Simulation summary

* hexagonal Al₅Mo in P6₃22, No. 182, Si incorporated on the Al sublattice (site 2 of 3), 1 in 30: r2SCAN meta-GGA ΔE_sub 0.7 eV
* monoclinic Al₆As₃SbP₂ in Cm, No. 8: DFT (PBEsol) mass per unit volume 3.435 g/cm^3, mean NN distance 2.424 Å, lattice parameter a 6.962 Å, lattice parameter b 12.07 Å, cell parameter along the c axis 6.957 Å, conventional-cell β 109.4 degrees
* MgZn2O3 in P3m1, neutral Li interstitial, 48-atom cell, from the pure elements: DFT (PBE) (remark: doubtful) defect formation energy 0.0 eV
* rhombohedral TiPS₃ in R3̄, No. 148: optB86b-vdW (remark: doubtful) near-EF spin polarization 29.59 %, maximum local spin moment 0.324 μB
* In2Ga3AlAs6 in Cm: DFT (PBEsol) mass per unit volume 5.181 g/cm^3, mean NN distance 2.480 Å, lattice parameter a 15.24 Å, lattice parameter b 4.089 Å, cell parameter along the c axis 9.788 Å, conventional-cell β 105.8 degrees
* orthorhombic CoFeB in Pbcm, No. 57: DFT (PBE) formation enthalpy -0.3 eV per atom
* cubic ordered ThAs₀.₇₅P₀.₂₅ in Im3̄m, No. 229: DFT (PBEsol) bulk modulus K 108 GPa
* beta-bismuth monoiodide, Te incorporated on the I sublattice (site 1 of 2), 1 in 12: PET-OMAD-S+D3(BJ) (machine-learned potential) ΔE_sub 1.0 eV
* Si2GeSn in R3m, (11-20) surface, 8.1 Å film, hydrogen-capped: DFT (PBEsol) computed Eg^dir 1.026 eV
* monoclinic PtHfS₄ in P2/m, No. 10, nanosheet, 2 layers: r²SCAN+rVV10 (remark: doubtful: the cells may differ in a second way, such as a distortion that only some of them made, so their differences needn't come from the stated change) electron affinity 5.3 eV
* HfZrSi2O8 in I-4m2, neutral Si vacancy (site 2 of 2), 36-atom cell: HSEsol computed maximum bandgap in the neighbourhood of the Fermi energy 3.633 eV, computed HOMO-LUMO gap 0.052 eV, total spin moment per cell 4 μB, maximum local spin moment 0.792 μB
* rhombohedral Al₂NP in R3m, No. 160, neutral N self-interstitial, under +0.75% of biaxial strain in the (0001) plane (on the ordered crystal's own axes), 28-atom cell: PBEsol+D3(BJ) (remark: doubtful: the moment doesn't fit the electron count, so bands are partly filled on this k-mesh) total spin moment per cell 0.724 μB, maximum local spin moment 0.290 μB
* CoFe in Cmmm: DFT (PBEsol) lattice parameter a 2.782 Å, lattice parameter b 3.989 Å, cell parameter along the c axis 3.944 Å, mass per unit volume 8.710 g/cm^3, mean NN distance 2.413 Å, minimum interatomic distance 2.413 Å [lab value: CoFe (wairauite, Pm-3m): density = 8.23 g/cm³ (calculated from X-ray cell)]
* YSi2 in P6/mmm, neutral Si vacancy, 24-atom cell: DFT (PBEsol) density of states within about 0.4 eV of the Fermi energy 0.462 states/eV per atom
* GeYSbTe₄, nanosheet: HSE03 (remark: doubtful: the step to a band edge, which was taken from another method's bands, may not hold here) computed HOMO-LUMO gap 0.000 eV
* tetragonal strontium stannate in I4/mcm, No. 140: rSCAN formation enthalpy -2.5 eV per atom
* monoclinic ordered SnS₁.₅Se₀.₅ in Cm, No. 8, nanosheet, 2 layers: PBE+D3(BJ) energy of cleavage 0.3 J m-2
* IrRu, film with its surfaces parallel to the (110) planes, about 8 Å thick ({100} on the underlying cubic axes): DFT (PBEsol) lattice parameter a 3.790 Å, lattice parameter b 3.802 Å, mean NN distance 2.579 Å, thickness between the outermost atoms 5.542 Å
* trigonal ZnMg₂O₃ in P3̄m1, No. 164, neutral O vacancy (next to 6 Mg), 24-atom cell, from the pure elements: r²SCAN+D3(BJ)-ATM defect formation energy 7.4 eV
* SnGeSi4 in Imm2, (010) surface, 8.0 Å film, hydrogen-capped: PET-OMAD-S (machine-learned potential) surface formation energy with respect to the bulk and H₂ molecules 0.190 J m-2
* epsilon-titanium hydride in I4/mmm, No. 139, O incorporated on the H sublattice, 6.25% O: DFT (PBEsol) density of states within about 0.4 eV of the Fermi energy 0.428 states/eV per atom
* ScGa4Al3N8 in Pm, neutral N vacancy (site 1 of 8), 32-atom cell, from the pure elements: DFT (PBEsol) defect formation energy 3.1 eV
* (110) rock-salt aluminum nitride surface, 4.3 Å film: LAK (remark: doubtful: the gap is so narrow that the bands may be crossed or inverted) computed band gap Eg 0.1 eV [lab value: bulk AlN (adamantine, P63mc): band gap = 6.2 eV (300 K)]
* trigonal ordered In₀.₇₅Ga₀.₂₅Te₀.₅Se₀.₅ in P3m1, No. 156, As incorporated on the Se sublattice (next to 3 Ga), 1 in 8: PBEsol+D3 (remark: doubtful: it includes the strain energy of another functional's geometry) ΔE_sub 0.9 eV